Computed values

formula  space group  system  experimental value  theory  remark  result
ordered Sn0.1Ge0.7Si0.2  R3m, rhombohedral  -  -  PET-OMat-S (machine-learned potential)  without LO-TO splitting  highest optical phonon frequency at Γ 380 1/cm
ordered Ga0.25Al0.75N  Pm, monoclinic  (010) in-plane biaxial strain of -1%  -  GGA-PBEsol  -  longest N bond length in the first coordination shell 1.947 angstrom; lattice strain Δd/d0 of the (010) planes 0.675 %
GaAlNP  P3m1, trigonal  at the lattice parameters of GaAlNAs  -  DFT-LDA  -  calculated bandgap 0.00 eV
ZnSn2GeO4  Cm, monoclinic  -  -  rev-vdW-DF2  -  E_form -1.24 eV/atom
Bi3Ta2N3O4  I-4m2  -  -  r²SCAN  -  DOS within ~0.4 eV of EF 0.172 states/eV per atom
PbIn2O4 (lead indium oxide)  Cc, monoclinic  -  -  MACE-MPA-0 (machine-learned potential)  -  volume 19.5 Å^3/atom
InBP2  P-6m2, hexagonal  -  -  rVV10  without LO-TO splitting  highest optical phonon frequency at Γ 506 1/cm
Ga2Al4AsPSb4  P3m1  -  -  GGA-PBE  -  volume 27.4 Å^3/atom
ordered Ge0.5Si0.5O2  Cmmm, orthorhombic  under +4.5% shear between [010] and [100]  -  GGA-PBE  without LO-TO splitting  highest optical phonon frequency at Γ 843 1/cm
NaBiO3  R-3c  -  NaBiO3 (R-3): band gap 2.53 eV  HSE06@PBE  -  calculated bandgap 1.31 eV
carborundum  Amm2, orthorhombic  (001) in-plane biaxial strain of +3%  unstrained SiC (α (6H), P63mc): density 3.2 g/cm³  GGA-PBEsol  -  a-axis lattice constant 3.180 angstrom; unit-cell parameter b 6.475 angstrom; lattice parameter c 8.796 angstrom; crystallographic density Dx 2.942 g/cm^3; mean NN distance 1.811 angstrom; min. C–1NN distance 1.661 angstrom
Li8IrO6 (lithium iridium oxide)  P6_3cm, hexagonal  -  -  GGA-PBE  -  crystallographic density Dx 3.861 g/cm^3; mean NN distance 1.940 angstrom; a-axis lattice constant 5.610 angstrom; lattice parameter c 10.85 angstrom; average Ir-site bond length (4 nearest neighbors) 2.008 angstrom
iron palladium  Pm-3m, cubic  at 3 GPa  -  DFT-LDA  not the ground state  volume 12.9 Å^3/atom
ordered PbZr0.5Ti0.5O3  P4mm, tetragonal  +0.5% uniaxial deformation along [110]  -  GGA-PBEsol  -  volume 13.5 Å^3/atom
MnSbO3  R3m  -2% biaxial strain in the (0001) plane  -  MACE-MPA-0 (machine-learned potential)  -  E_strained − E_unstrained 7.055 meV atom⁻¹; average in-plane stress (tensile positive) -4.467 GPa
ordered Mg0.375Zn0.625O  P3m1, trigonal  P3m1 ordering, 12% unlike pairs  -  GGA-PBEsol  -  volume 11.8 Å^3/atom
ordered Mg0.75Cd0.25GeO2  Pm, monoclinic  -  -  GGA-PBE  -  hole effective mass (harmonic mean over directions) 1.879 m₀
LaYO3  P-3m1  -0.5% biaxial strain in the (10-10) plane  -  GGA-PBEsol  -  E_strained − E_unstrained 0.249 meV atom⁻¹; average in-plane stress (tensile positive) -0.526 GPa
CsTlCl3  Fm-3m  +2% uniaxial strain along [110]  -  PET-OMAD-S (machine-learned potential)  -  E_strained − E_unstrained 0.392 meV atom⁻¹; applied uniaxial stress (σ > 0 for tension) 0.187 GPa
ordered Sc0.75Al0.25N  Pm, monoclinic  +1% uniaxial deformation along [100]  -  GGA-PBE  -  hole effective mass (harmonic mean over directions) 0.428 m₀; E_strained − E_unstrained 0.468 meV atom⁻¹; applied uniaxial stress (σ > 0 for tension) 1.276 GPa
ordered W0.75Mo0.25O3  Cm, monoclinic  at 5 GPa  -  r²SCAN  -  volume 13.6 Å^3/atom
ZrMoSe4 (zirconium molybdenum selenide)  P2/m, monoclinic  -  -  DFT-LDA  -  total magnetic moment per atom 0.00 μ_B/atom
Ni3Cu3Sn2  Pmm2  at 4 GPa  -  GGA-PBE  -  DOS within ~0.2 eV of EF 0.519 states/eV per atom
intermetallic MnPt2Ni9  P4/mmm, tetragonal  -  -  WC  -  DOS within ~0.4 eV of EF 1.310 states/eV per atom; spin polarisation of the electronic states near the Fermi level -38.88 %; largest on-site spin moment 3.280 Bohr magnetons
Sr2PbSnO6 (strontium lead tin oxide)  I4/m, tetragonal  at 6 GPa  -  GLLB-SC  doubtful  hole effective mass (harmonic mean over directions) 0.784 m₀
κ-Zr9Mo4Ni  -  -  -  GGA-PBE  -  a-axis lattice constant 8.797 angstrom; lattice parameter c 8.454 angstrom
intermetallic Mn2NiPd  Pmmm, orthorhombic  at the lattice parameters of Mn2PtPd  -  LDA (VWN)  -  total magnetic moment per atom 0.00 μ_B/atom
ordered In1.5Al0.5O3  R3, rhombohedral  (11-20) in-plane biaxial strain of +0.5%  -  r²SCAN  -  E_strained − E_unstrained 0.384 meV atom⁻¹; average in-plane stress (tensile positive) 1.398 GPa
SrTiO2Se  Pmm2, orthorhombic  at 2.5 GPa  -  GGA-PBEsol  -  calculated lowest direct bandgap 1.110 eV
ordered CdSnSTe0.5Se0.5  Pmm2, orthorhombic  at the lattice parameters of Pb2Sn2S2TeSe  -  HSE  -  calculated bandgap 0.00 eV
SrPr2CoO5 (strontium praseodymium cobalt oxide)  I4/mcm, tetragonal  -  -  PBE+U  -  E_form -3.01 eV/atom
KYInTaO6  P4mm, tetragonal  -  -  MACE-MPA-0+D3(BJ) (machine-learned potential)  -  wavenumber of the lowest-lying optical phonon at the Brillouin zone centre (negative if imaginary) -93.08 1/cm